{"formula": "gaseous GaH(NMe2)2", "case": "name: bis(dimethylamido)hydridogallium", "xc": "G0W0@ωB97X-D3(BJ)//ωB97X-D3(BJ)", "remark": "not checked against measurements", "electron binding energy of occupied level 2, numbered downward from the highest with degenerate levels taken together [eV]": 8.8, "electron binding energy of occupied level 3, numbered downward from the highest with degenerate levels taken together [eV]": 11.2, "electron binding energy of occupied level 4, numbered downward from the highest with degenerate levels taken together [eV]": 11.3, "electron binding energy of occupied level 5, numbered downward from the highest with degenerate levels taken together [eV]": 12.8, "electron binding energy of occupied level 6, numbered downward from the highest with degenerate levels taken together [eV]": 13.1, "electron binding energy of occupied level 7, numbered downward from the highest with degenerate levels taken together [eV]": 13.7}
{"formula": "gaseous InF2(NH2)", "case": "name: amidodifluoroindium", "xc": "G0W0@ωB97X-D3(BJ)//ωB97X-D3(BJ)", "remark": "not checked against measurements", "electron binding energy of occupied level 2, numbered downward from the highest with degenerate levels taken together [eV]": 13.3, "electron binding energy of occupied level 3, numbered downward from the highest with degenerate levels taken together [eV]": 13.7, "electron binding energy of occupied level 4, numbered downward from the highest with degenerate levels taken together [eV]": 14.1, "electron binding energy of occupied level 5, numbered downward from the highest with degenerate levels taken together [eV]": 14.4, "electron binding energy of occupied level 6, numbered downward from the highest with degenerate levels taken together [eV]": 16.0, "electron binding energy of occupied level 7, numbered downward from the highest with degenerate levels taken together [eV]": 17.2}
{"formula": "gaseous GaH3(thf)", "case": "name: trihydrido(tetrahydrofuran)gallium", "xc": "G0W0@ωB97X-D3(BJ)//ωB97X-D3(BJ)", "remark": "not checked against measurements", "electron binding energy of occupied level 2, numbered downward from the highest with degenerate levels taken together [eV]": 11.4, "electron binding energy of occupied level 3, numbered downward from the highest with degenerate levels taken together [eV]": 12.8, "electron binding energy of occupied level 4, numbered downward from the highest with degenerate levels taken together [eV]": 12.8, "electron binding energy of occupied level 5, numbered downward from the highest with degenerate levels taken together [eV]": 13.3, "electron binding energy of occupied level 6, numbered downward from the highest with degenerate levels taken together [eV]": 14.7, "electron binding energy of occupied level 7, numbered downward from the highest with degenerate levels taken together [eV]": 15.0}
{"formula": "gaseous AlH2(NEt2)", "case": "name: (diethylamido)dihydridoaluminium", "xc": "G0W0@ωB97X-D3(BJ)//ωB97X-D3(BJ)", "remark": "not checked against measurements", "electron binding energy of occupied level 2, numbered downward from the highest with degenerate levels taken together [eV]": 11.1, "electron binding energy of occupied level 3, numbered downward from the highest with degenerate levels taken together [eV]": 11.3, "electron binding energy of occupied level 4, numbered downward from the highest with degenerate levels taken together [eV]": 12.4, "electron binding energy of occupied level 5, numbered downward from the highest with degenerate levels taken together [eV]": 12.6, "electron binding energy of occupied level 6, numbered downward from the highest with degenerate levels taken together [eV]": 13.2, "electron binding energy of occupied level 7, numbered downward from the highest with degenerate levels taken together [eV]": 13.9}
{"formula": "gaseous Zn(allyl)Me", "case": "name: (allyl)(methyl)zinc", "xc": "G0W0@ωB97X-D3(BJ)//ωB97X-D3(BJ)", "remark": "not checked against measurements", "electron binding energy of occupied level 2, numbered downward from the highest with degenerate levels taken together [eV]": 10.4, "electron binding energy of occupied level 3, numbered downward from the highest with degenerate levels taken together [eV]": 12.0, "electron binding energy of occupied level 4, numbered downward from the highest with degenerate levels taken together [eV]": 12.2, "electron binding energy of occupied level 5, numbered downward from the highest with degenerate levels taken together [eV]": 13.0, "electron binding energy of occupied level 6, numbered downward from the highest with degenerate levels taken together [eV]": 13.5, "electron binding energy of occupied level 7, numbered downward from the highest with degenerate levels taken together [eV]": 13.6}
{"formula": "gaseous AlH2(NH2)", "case": "name: amidodihydridoaluminium", "xc": "G0W0@ωB97X-D3(BJ)//ωB97X-D3(BJ)", "remark": "not checked against measurements", "electron binding energy of occupied level 2, numbered downward from the highest with degenerate levels taken together [eV]": 11.3, "electron binding energy of occupied level 3, numbered downward from the highest with degenerate levels taken together [eV]": 12.7, "electron binding energy of occupied level 4, numbered downward from the highest with degenerate levels taken together [eV]": 15.4, "electron binding energy of occupied level 5, numbered downward from the highest with degenerate levels taken together [eV]": 16.6, "electron binding energy of occupied level 6, numbered downward from the highest with degenerate levels taken together [eV]": 26.4}
{"formula": "gaseous PbF2", "case": "name: lead difluoride", "xc": "G0W0@ωB97X-D3(BJ)//ωB97X-D3(BJ)", "remark": "not checked against measurements", "electron binding energy of occupied level 2, numbered downward from the highest with degenerate levels taken together [eV]": 13.0, "electron binding energy of occupied level 3, numbered downward from the highest with degenerate levels taken together [eV]": 13.5, "electron binding energy of occupied level 4, numbered downward from the highest with degenerate levels taken together [eV]": 13.9, "electron binding energy of occupied level 5, numbered downward from the highest with degenerate levels taken together [eV]": 17.5, "electron binding energy of occupied level 6, numbered downward from the highest with degenerate levels taken together [eV]": 34.1}
{"formula": "gaseous Mg(iPr)Cl", "case": "name: chloro(isopropyl)magnesium", "xc": "G0W0@ωB97X-D3(BJ)//ωB97X-D3(BJ)", "remark": "not checked against measurements", "electron binding energy of occupied level 2, numbered downward from the highest with degenerate levels taken together [eV]": 11.3, "electron binding energy of occupied level 3, numbered downward from the highest with degenerate levels taken together [eV]": 12.1, "electron binding energy of occupied level 4, numbered downward from the highest with degenerate levels taken together [eV]": 12.1, "electron binding energy of occupied level 5, numbered downward from the highest with degenerate levels taken together [eV]": 12.4, "electron binding energy of occupied level 6, numbered downward from the highest with degenerate levels taken together [eV]": 13.7, "electron binding energy of occupied level 7, numbered downward from the highest with degenerate levels taken together [eV]": 14.1}